Calculated properties

Within r2SCAN+rVV10, the reaction Si-N + HCl → Si-Cl + H-N of one molecule with one Si-N bond in amorphous phase of Si4O5N2 (N bound to 3 Si is displaced from Si with 2 O and 2 N ligands, at a single representative 1.73 Å bond forming Si–N–Si angles of 107° and 129°) (remark: a learned potential made the glass) is found to have a zero-point contribution to the precursor-state energy (referenced to the gas-phase molecule and pristine glass) of 0.05 eV.
A C atom (in C9H17N2O3Zr; bonded to H, 2 C and Zr; C-C 1.38 to 1.42 Å, C-Zr 2.53 Å) of the adsorbed product of the step O-Zr(C5H5)(NMe2)2* + O3 → O-Zr(NMe2)2(C5H5O3)* (earlier: ZrCp(NMe2)3 binds at O-H and loses NMe2 as HNMe2) on α-cristobalite SiO2(101) surface with 4.9 single silanol groups per nm² (adsorbed at an areal density of 0.61/nm²) was studied in r2SCAN ΔSCF on r2SCAN+rVV10 geometries (remark: its lab check passed, but had no case like this; the product may have lower forms; less sure, as electrons probably drifted into a level that the hole pulls down), where its EB(C 1s) (adsorbate-free surface E_vac = 0, calibrated to one experimental line) equals 291.04 eV.
Within ωB97X-D3(BJ), the reactant complex of the gas-phase protolysis Al(N(CH3)2)3 + N2H4 → Al(N(CH3)2)2(NH2NH) + HN(CH3)2 (multiplicity: singlet) is found to have a d(H–N) for the bond formed by the reaction of 2.21 Å and a Mayer bond order (MBO) of the H–N bond created during the reaction of 0.03.
Within HSE06 on r2SCAN geometries, an extra Ag atom in amorphous Si2N2O (charge +1, mean over cells) (remark: not checked against measurements; a learned potential made the glass; the guest binds to a flaw of the glass in some cells) is found to have a migration barrier over 10 Å from the lowest-energy site of 2.44 eV.
Within r2SCAN meta-GGA, tin interstitial in amorphous ZrO2 (net charge +1, mean of per-cell minimum-energy sites) (remark: this method missed its lab check; a learned potential made the glass; charge or spin leaves the guest in some cells) is found to have a distance from Sn to its nearest neighbor of 2.12 Å.
Within LAK ΔSCF on r2SCAN geometries, a Pt atom (bonded to 1 O at 2.00 Å and 9 Pt at 2.61 to 2.99 Å; bonded to the added O; 2.3 Å into the electrode from the electrode's outer plane) at interstitial O (2.9 Å into the electrode from the electrode's outer plane) in a stack of amorphous HfO2 between Pt(111) electrodes (remark: atoms' shifts narrowly missed their lab check; one small model of the interface; the stack has a lower, rebuilt form; includes a wider rearrangement of the stack) is found to have a Pt 4f core-level shift (CLS) referenced to the mean binding energy within the electrode in the absence of the defect of 0.54 eV.
Be_Ga-O_As in cubic gallium arsenide (charge -1, spin 1/2, about Cs symmetry, nucleus: O with 1 Be at 1.62 Å and 2 Ga at 2.02 Å, part of the defect, 3.08 Å from the atom with the most spin) was studied in HSE06 hybrid DFT (remark: this charge is never the stable one), where its principal component of A(¹⁷O) with the smallest absolute value equals -97.8 MHz, its ¹⁷O principal hyperfine coupling constant (middle by magnitude) equals -98.1 MHz, its principal component of A(¹⁷O) with the largest absolute value equals -121 MHz and its core spin-polarisation contribution to A_iso(¹⁷O) equals 3.81 MHz.
Within a mean-field microkinetic model on optB88-vdW//rev-vdW-DF2 (worse than guessing on published processes), thermal ALD of Pt on Pt(111) using Pt(acac)2 and N2O (doses: 10 Pa for 2 s then 100 Pa for 10 s, with 5 s purges, acac: acetylacetonate) (remark: this model missed its lab check; the model has no sink for the precursor's carbon, so any that stays limits growth; self-limited growth) is found to have a net Pt GPC at 300 °C of 4.5 atoms/nm².
Mo(CO)3* → Mo(CO)2* + CO* on the Mo/Si-terminated tetragonal MoSi2(110) surface was studied in harmonic transition-state theory on RPBE//rev-vdW-DF2 (remark: no saddle, and the path may rise further), where its 200 °C forward rate constant, log10(k/s⁻¹) equals 9.2, its 300 °C forward rate constant, log10(k/s⁻¹) equals 10.0, its 400 °C forward rate constant, log10(k/s⁻¹) equals 10.6 and its 300 °C reverse rate constant per site at unit coverages, log10(k/s⁻¹) equals 5.3.
the reaction Ir(EtCp)(cod)* + H* → Ir(cod)* + EtCpH* on Ir(100) (EtCpH: 1-ethylcyclopentadiene, cod: 1,5-cyclooctadiene) was studied in optB88-vdW//rev-vdW-DF2 (remark: this method puts whole depositions too far uphill), where its ΔrE for separately adsorbed species equals -3.25 eV.
The point defect Al_N in w-aluminum nitride (spin magnetic moments of 1 and 0 μB in charge states +3 and +2, respectively, metastable in charge state +2) was studied in r2SCAN + one-dimensional multiphonon theory with HSE06 coupling (remark: one charge is never the lowest (negative U); other routes probably dominate; such values missed their lab check badly, and real capture can be far faster), where its direct nonradiative multiphonon electron capture cross section at room temperature, initial charge state +3 equals 4e-23 cm².
C_O-H complex near the a-HfO2/a-In3GaZn2O8 interface (in the amorphous In3GaZn2O8, 0.5 Å away from interface 1) was studied in HSE06 hybrid DFT (remark: one site in one model; the passivant doesn't stay bonded at the defect), where its total spin magnetic moment (q = +5) equals 0.00 μB.
Within rev-vdW-DF2, HCHO(ads) → CH2(ads) + O(ads) on Rh(111) at a CH2CHCH2 precoverage of 3.0 nm⁻² (simulation cell of 1.01 nm² in the surface plane) (remark: this method missed its lab check on clean surfaces' barriers) is found to have a forward activation barrier from the adsorbed reactant of 1.11 eV, a reverse Ea relative to isolated adsorbed products of 1.32 eV and a difference in gas-referenced transition-state energy between the covered and clean surfaces (covered − clean) of 0.03 eV.
Within rev-vdW-DF2//r2SCAN+rVV10, the reaction O(g) → O(surface) on initially bare Pd(111), after adsorbing 1.3 O per nm² (0.79 nm² cell) (remark: r2SCAN+rVV10 missed its lab check; its electronic state is in doubt; r2SCAN+rVV10's magnetism here may be an artefact) is found to have an average ΔE of reaction over the coverage range from zero to the present coverage of -4.48 eV.
Within r2SCAN+rVV10, the etch step (*Si)2SiI2 + HI(g) → (*Si)SiI3 + *SiH (HI breaking the Si-Si back bond; once the site has reacted with 1 HI) on H-terminated Si(111) (one H per surface Si atom) (periodic slab with a lateral area of 1.15 nm²) (remark: this method missed its lab check on barriers; a higher saddle may lie on the way; other bonds change too) is found to have an Ea (from the adsorbed state) of 1.81 eV, an energy of the transition state with respect to the infinitely separated reactants of 1.57 eV, a back-reaction barrier from an intermediate of 1.18 eV and an overall activation energy (maximum energy increase from any state to any subsequent state) of 1.81 eV.
Within ωB97X-D3(BJ), the product complex of the gas-phase protolysis WH3(O)Cl + H2 → WH4(O) + HCl (singlet) is found to have a W–Cl distance (bond broken in the reaction) of 2.55 Å, a W-Cl MBO (bond broken on reaction) of 0.41, a H···H separation for the bond broken by the reaction of 2.55 Å, a Mayer bond order of the hydrogen–hydrogen bond that breaks during the reaction of 0.00, a d(W–H) for the bond formed by the reaction of 1.74 Å and a Mayer bond order (MBO) of the W–H bond created during the reaction of 0.95.
the reaction Ru(cod)(CO)3* + O* → Ru(cod)(CO)2* + CO2* on Ru(0001) precovered with 7.5 O per nm² (1.59 nm² cell, cod: 1,5-cyclooctadiene) was studied in RPBE//rev-vdW-DF2 (remark: a ligand is bound by another atom than usual; the barrier may be too low, as DFT didn't follow the whole path; DFT didn't follow the whole path), where its activation barrier with respect to the separately adsorbed reactants equals 1.94 eV.
The etch reaction MnCl2(s) + CF3COOH(g) → MnCl(CF3COO)(g) + HCl(g) of MnCl2 (bulk) in R-3m was studied in RPBE//r2SCAN+rVV10 (remark: only r2SCAN+rVV10 has a lab check's verdict), where its ΔE_overall per atom removed equals 1.19 eV.
Within DFT (PBEsol), As migration by the vacancy mechanism in zinc-blende GaP in F-43m (path: the lowest for long-range travel, on P's site, paired with a vacancy of P, charge -1) (remark: not checked against measurements) is found to have a migration energy barrier of 2.27 eV.
Within r2SCAN molecular dynamics, the recoil ejection of Ti from the surface of initially bare TiN(100), then modified (N replaced by 3 F: 1.4 per nm²) (kick along the outward normal to the Ti atom, which has 4 Ti-N and 1 Ti-F bonds to the surface and lies 2.04 Å below the highest atom, 0.71 nm² cell at 0 K, one trajectory after a recoil of 9.235 eV) is found to have a Ti rise (t = 87.82 fs) of 3.54 Å, a Ti rise (t = 107.47 fs) of 4.01 Å, a Ti rise (t = 132.73 fs) of 4.52 Å and a Ti rise (t = 160.8 fs) of 5.01 Å.
Within rev-vdW-DF2, Mn adatom on free-standing monolayer 2H-MoS2 (remark: its spin or shape changed in this method; such values missed their lab check) is found to have a (+1/0) thermodynamic transition level above the valence band edge of 1.02 eV, a donor ionization energy (+1/0) of 0.71 eV and a charge-state transition energy E(+1/0) on the absolute vacuum scale of -5.14 eV.
Within HSE06 ΔSCF on HSE06+D3(BJ) geometries, an Al atom (bonded to 5 O at 1.83 to 1.99 Å; 1.8 Å from the defect's centre; 2.2 Å into the amorphous Al2O3 from the interface) at an O dangling bond (backed by one Al) (charge -1; 1.4 Å into the amorphous Al2O3 from the interface) in a stack of single-layer WSe2 with an amorphous Al2O3 overlayer (remark: atoms' shifts narrowly missed their lab check; one small model of the interface; includes a wider rearrangement of the stack; a bond of the stack has broken; the frozen core made Al's shifts 12% off in test molecules) is found to have an Al 2p core-level shift with respect to the mean binding energy in the interior of a-Al2O3 without the defect of -0.04 eV.
gaseous Ir(hfac) (name: (hexafluoroacetylacetonato)iridium) was studied in G0W0@ωB97X-D3(BJ)//ωB97X-D3(BJ) (remark: not checked against measurements), where its BE of occupied level 19 (levels counted from the highest, degeneracies grouped) equals 21.3 eV, its BE of occupied level 20 (levels counted from the highest, degeneracies grouped) equals 22.4 eV, its BE of occupied level 21 (levels counted from the highest, degeneracies grouped) equals 24.0 eV, its BE of occupied level 22 (levels counted from the highest, degeneracies grouped) equals 24.9 eV, its BE of occupied level 23 (levels counted from the highest, degeneracies grouped) equals 25.9 eV and its BE of occupied level 24 (levels counted from the highest, degeneracies grouped) equals 33.4 eV.
Within rev-vdW-DF2//r2SCAN+rVV10, CF4 adsorbed on NH2/NH3-terminated GaN(0001), 3 NH2 and 1 NH3 per 4 top Ga atoms (molecular adsorbate, areal density 0.95 nm⁻²) (remark: not checked against measurements; the slab has an unscreened polarization field) is found to have an adsorption energy, defined as E(adsorbate/surface) − E(surface) − E(free adsorbate) of -0.15 eV.
The reaction Ga(CH3)3(g) + H* → Ga(CH3)2* + CH4(g) (exchange with a surface group; the two bonds swap partners) at a surface Sn atom next to Ge on H-covered Ge(001)-2×1 (2.56 nm² cell) was studied in r2SCAN+rVV10, where its d(Ga–Sn) at the TS (bond formed) equals 2.92 Å, its d(C–H) at the TS (bond formed) equals 1.61 Å, its TS bond length of the Ga–C bond that is cleaved equals 2.15 Å, its TS bond length of the Sn–H bond that is cleaved equals 2.07 Å and its minimum possible magnitude of the imaginary frequency at the saddle point equals 993 1/cm.
La_i migration in zinc-blende indium phosphide in F-43m, No. 216 (path: the lowest for long-range travel, charge +3) was studied in DFT (PBEsol), where its migration energy barrier equals 0.88 eV.
An In atom (bonded to 5 O; 3.54 Å from the defect) at interstitial H (charge -1; as H on metal; nearest metals In at 1.7 Å, In at 2.0 Å, In at 3.0 Å, In at 3.3 Å and In at 3.4 Å) in amorphous In-Ga oxide (In:Ga = 3:1) was studied in LAK on r2SCAN geometries (remark: such values missed their lab check, which had only other elements; a learned potential made the glass; usually not the lowest form at this charge), where its C_Q (e²qQ/h) of ¹¹⁵In equals -89 MHz.
Hf0.5Zr0.5O2:Pr (6.25 cat%) in the monoclinic P21/c phase with compensating V_O on 1.56% of sites (no applied stress, one SQS realization with cell contents Hf15Zr15Pr2O63) was studied in HSE06 hybrid DFT (remark: not checked against measurements), where its ⟨ε∞⟩ equals 4.34.
An O atom (bonded to 1 Ga and 2 Zn at 1.83 to 1.96 Å) in a-GaZnO (Ga:Zn = 1:5) (defect-free quenched configuration #4) was studied in r2SCAN meta-GGA (remark: such values missed their lab check; a learned potential made the glass), where its electric quadrupole coupling constant C_Q of the O-17 nucleus equals 4.79 MHz and its asymmetry ηQ of the quadrupole coupling tensor equals 0.53.
Within r2SCAN meta-GGA, O_i-O_i in monoclinic zirconia (net charge +1, oxygen site of coordination number 3, defect symmetry C1) is found to have a smallest bond length r(O–O) in the defect center of 1.391 Å, a 2nd shortest O-O bond at the defect site of 1.474 Å and a total magnetic moment (spin contribution) of 1 μB.
Within PBEsol on r2SCAN geometries, a recoiling Ga atom in InGaAs2 (CuAu-ordered zinc blende, 4 As nearest neighbours, 144-atom supercell at 0 K, recoil along [0.79 -1 -0.08], 30° from the nearest bond direction, impact parameter 0.6 Å to the Ga atom 4.1 Å ahead, single trajectory, 13.1 eV recoil energy) (remark: not checked against measurements) is found to have a trajectory's peak potential energy above that of the defect-free crystal of 8.88 eV.
Zn-substituted 4H-SiC (P63mc, 2.78% of Si atoms replaced, dopant density 1.3×10²¹ cm⁻³) (ordered array of neutral impurities on hexagonal (h) sites, 4 nearest-neighbor C, pure host's r2SCAN lattice, local symmetry 3m, spin-orbit coupling neglected) was studied in LAK on r2SCAN geometries (remark: not checked against measurements; another form is close in energy, and other methods may prefer it), where its shift of the conduction band minimum on doping, referenced to the host atomic cores equals 0.123 eV, its spectral weight PKm(k) of the conduction band edge state equals 97 %, its Zn share of the CB edge equals 0.9 % and its minority-minus-majority spin splitting of the conduction band minimum (CBM) equals 0.015 eV.